With r2SCAN, we obtain for the (100) surface of BiSbSe₃ [Pnma] (17.4 Å film) (remark: doubtful: it includes the strain energy of another functional's geometry) a surface energy of 0.09 J/m².